We ran GGA-PBEsol on Li2PbGeS4 (space group I-4, #82) (-1% biaxial strain in the (001) plane) and found that its cell volume per atom is 24 Å^3/atom.